Calculated properties

crystal & space group & case & method & remark & result \\
\hline
NbS2Br2 & P-1 & - & HSE06@PBE & - & theoretical VBM–CBM gap 2.36 eV \\
MgAl5 intermetallic & C2/m, No. 12 & (010)-oriented surface, 8.8 Å film & DFT-PBEsol & - & surface energy per unit area 1.04 J/m2 \\
indium aluminum oxide InAlO3 & C2/m, No. 12 & (100)-oriented surface, 12.8 Å film & PBEsol+D3(BJ) & - & theoretical VBM–CBM gap 2.30 eV \\
PbC2O4 & P-1, No. 2 & - & DFT (LDA) & - & theoretical VBM–CBM gap 2.52 eV \\
Sn2S3Se & Pm & - & PET-OMat-S+D3(BJ) (machine-learned potential) & - & heat of formation -0.50 eV per atom \\
Cd2Zn2Se3Te & Pmm2, No. 25 & P incorporated on the Se sublattice (P(Se)) (site 2 of 2), 1 in 12 & DFT-PBE & - & a-axis lattice constant 4.215 Å; b lattice parameter 8.531 Å; unit cell dimension c 6.160 Å; mean distance between the dopant and its 4 nearest neighbours 2.413 Å; relative change in mean atomic volume -0.987 % \\
PtPdS4 & P2/m & sheet, 1 layer & DFT-PBE & - & ionisation energy 6.12 eV \\
In2GaSb3 & I-4m2 & (100) surface, 9.0 Å film & DFT-PBEsol & - & theoretical Eg^dir 0.470 eV \\
AgCuNiSn intermetallic & F-43m, No. 216 & (110)-oriented surface, 8.9 Å film & DFT (LDA) & doubtful: it includes the strain energy of another functional's geometry & surface energy per unit area 1.35 J/m2 \\
Hf2MnCo & P4/mmm & (110) surface, 6.6 Å film & LDA (VWN) & doubtful: it includes the strain energy of another functional's geometry & surface energy per unit area 2.64 J/m2 \\
Ga2Al3P3As2 & Imm2, No. 44 & (100)-oriented surface, 7.9 Å film & PET-MAD-S 1.6 (machine-learned potential) & - & surface energy per unit area 0.86 J/m2 \\
TaTi3 intermetallic & Fm-3m, No. 225 & - & PET-OMat-S (machine-learned potential) & - & mean atomic volume 17.3 A^3/atom \\
Co3Ir intermetallic & Imm2, No. 44 & - & DFT-PBE & - & density of states N(E) averaged over approximately EF ± 0.4 eV 1.134 states/eV per atom; electron spin polarization in an energy window around EF -25.56 %; largest local spin magnetic moment μ_spin 1.697 μ_B; orientationally averaged unscreened plasma frequency 4.928 eV; product of resistivity and electron mean free path, averaged over directions 7.710 10⁻¹⁶ Ω m²; mixing energy relative to Co and Ir in the P63/mmc structure -14.76 meV per atom \\
stishovite (SiO2) & P42/mnm & F substituting for O, 1 in 16 & MS2 & doubtful: it includes the strain energy of another functional's geometry & ΔE_sub 5.26 eV \\
In3PAsSb & Imm2 & (010) surface, 8.7 Å film & DFT-PBE & - & ionisation energy 4.70 eV \\
VWGe2Si2 & Amm2, No. 38 & neutral vanadium-on-W antisite, 36-atom cell & r²SCAN+rVV10 & - & density of states N(E) averaged over approximately EF ± 0.4 eV 0.342 states/eV per atom \\